Calculated properties

NaAuBr2 in R-3m, no. 166 by vdW-DF2 => mean electron mass 0.43 electron masses
In3BiSb2S6 in Cm by DFT-LDA (remark: doubtful) => mean electron mass 0.24 electron masses
InGeTe3 in P-31m, no. 162, 2D sheet, 1 layer thick by HSE06+D3(BJ) => mean electron mass 0.41 electron masses
Ba3Sr3S2Te2Se2 in P2/m, no. 10 by PBEsol+D3(BJ) => mean electron mass 0.36 electron masses
Tl5InS4 in C2/m, no. 12 by DFT-LDA => mean electron mass 0.35 electron masses
BaAg2SiSe2Te2 in Fmm2, no. 42 by DFT (PBEsol) (remark: doubtful: the gap is so narrow that the bands may be inverted) => mean electron mass 0.14 electron masses
tritin tetroxide (Sn3O4) in P21/c, no. 14 by rev-vdW-DF2 => mean electron mass 0.58 electron masses
Ta3TeI7 in P63mc, no. 186, 2D sheet, 1 layer thick by rVV10 (remark: doubtful) => mean electron mass 1.88 electron masses
BaCaZnP2 in Cmc21, no. 36 by DFT (PBEsol) => mean electron mass 0.31 electron masses
In2ZrTiF10 in Cm, no. 8 by DFT (PBEsol) (remark: doubtful) => mean electron mass 8.99 electron masses
BeCd4Se4S in I-4, no. 82 by DFT (PBEsol) => mean electron mass 0.10 electron masses
InGaS3 in Cc by TPSS => mean electron mass 0.27 electron masses
LuCuO2 in R-3m by DFT (PBEsol) => mean electron mass 0.65 electron masses
SnAu2F8 in P-1, no. 2, 2D sheet, thickness of 2 layers by r2SCAN+D3(BJ)-ATM => mean electron mass 2.50 electron masses
In2Te2S3 in C2/m, no. 12 by r2SCAN+D3(BJ) => mean electron mass 0.17 electron masses
Ga4SeSTe4 in Cm, no. 8 by DFT (PBEsol) => mean electron mass 0.28 electron masses
Na2ZnSiSe4 in I-4 by DFT-LDA => mean electron mass 0.20 electron masses
FeOs3In12 in Amm2, no. 38 by r2SCAN meta-GGA => mean electron mass 0.86 electron masses
ordered GaSe0.25S0.75 in C2/m, no. 12 by r2SCAN+D3(BJ) (remark: doubtful) => mean electron mass 0.27 electron masses
In3AlP2SbAs in Cm, no. 8 by DFT (PBEsol) (remark: doubtful: the gap is so narrow that the bands may be inverted) => mean electron mass 0.04 electron masses
GeBiSbTe4 in Pm, no. 6 by MS1 (remark: doubtful: the gap is so narrow that the bands may be inverted) => mean electron mass 0.16 electron masses
ordered GaSe0.5S0.5 in R3m, no. 160, 2D sheet, thickness of 2 layers by rev-vdW-DF2 => mean electron mass 0.18 electron masses
MoWVReS8 in Cm by r2SCAN+D3(BJ) => mean electron mass 0.73 electron masses
CdAl4As4S in Cm, no. 8 by PBEsol+D3(BJ) => mean electron mass 0.12 electron masses